Calculated properties

When gaseous SiH(OSiH3) (name: hydrido(siloxo)silicon) is calculated with binary-encounter-Bethe (BEB) theory on G0W0 levels//ωB97X-D3(BJ) (remark: not checked against measurements), the electron impact energy at maximum σ_ion is 66 eV.
We ran binary-encounter-Bethe (BEB) theory on G0W0 levels//ωB97X-D3(BJ) on gaseous InF3(OMe2) (name: (dimethyl ether)trifluoroindium) (remark: not checked against measurements) and found that its electron impact energy at maximum σ_ion is 101 eV.
We ran binary-encounter-Bethe (BEB) theory on G0W0 levels//ωB97X-D3(BJ) on gaseous SbI2 (name: antimony diiodide) (remark: not checked against measurements) and found that its electron impact energy at maximum σ_ion is 50 eV.
When gaseous SnHEt (name: ethylhydridotin) is calculated with binary-encounter-Bethe (BEB) theory on G0W0 levels//ωB97X-D3(BJ) (remark: not checked against measurements), the electron impact energy at maximum σ_ion is 60 eV.
When gaseous AlMe3(SMe2) (name: (dimethyl sulfide)trimethylaluminium) is calculated with binary-encounter-Bethe (BEB) theory on G0W0 levels//ωB97X-D3(BJ) (remark: not checked against measurements), the electron impact energy at maximum σ_ion is 66 eV.
We ran binary-encounter-Bethe (BEB) theory on G0W0 levels//ωB97X-D3(BJ) on gaseous SiFCl2 (name: dichlorofluorosilyl radical) (remark: not checked against measurements) and found that its electron impact energy at maximum σ_ion is 76 eV.
When gaseous InMe2(SH) (name: dimethyl(sulfanyl)indium) is calculated with binary-encounter-Bethe (BEB) theory on G0W0 levels//ωB97X-D3(BJ) (remark: not checked against measurements), the electron impact energy at maximum σ_ion is 68 eV.
When gaseous pyrimidine is calculated with binary-encounter-Bethe (BEB) theory on G0W0 levels//ωB97X-D3(BJ) (remark: not checked against measurements), the electron impact energy at maximum σ_ion is 78 eV.
We ran binary-encounter-Bethe (BEB) theory on G0W0 levels//ωB97X-D3(BJ) on gaseous AlCl2(SH) (name: dichloro(sulfanyl)aluminium) (remark: not checked against measurements) and found that its electron impact energy at maximum σ_ion is 64 eV.
We ran binary-encounter-Bethe (BEB) theory on G0W0 levels//ωB97X-D3(BJ) on gaseous InFCl (name: chlorofluoroindium) (remark: not checked against measurements) and found that its electron impact energy at maximum σ_ion is 84 eV.
When gaseous GeF4(NHMe2) (name: (dimethylamine)tetrafluorogermanium) is calculated with binary-encounter-Bethe (BEB) theory on G0W0 levels//ωB97X-D3(BJ) (remark: not checked against measurements), the electron impact energy at maximum σ_ion is 98 eV.
We ran binary-encounter-Bethe (BEB) theory on G0W0 levels//ωB97X-D3(BJ) on gaseous SiClI3 (name: chlorotriiodosilane) (remark: not checked against measurements) and found that its electron impact energy at maximum σ_ion is 56 eV.
We ran binary-encounter-Bethe (BEB) theory on G0W0 levels//ωB97X-D3(BJ) on gaseous SiMe3(dmp) (name: (3-dimethylaminopropyl)trimethylsilane) (remark: not checked against measurements) and found that its electron impact energy at maximum σ_ion is 70 eV.
We ran binary-encounter-Bethe (BEB) theory on G0W0 levels//ωB97X-D3(BJ) on gaseous As(OH)3 (name: trihydroxyarsine) (remark: not checked against measurements) and found that its electron impact energy at maximum σ_ion is 86 eV.
We ran binary-encounter-Bethe (BEB) theory on G0W0 levels//ωB97X-D3(BJ) on gaseous SbOCl3 (name: trichlorooxoantimony) (remark: not checked against measurements) and found that its electron impact energy at maximum σ_ion is 72 eV.
When gaseous SiEtCl3 (name: trichloro(ethyl)silane) is calculated with binary-encounter-Bethe (BEB) theory on G0W0 levels//ωB97X-D3(BJ) (remark: not checked against measurements), the electron impact energy at maximum σ_ion is 70 eV.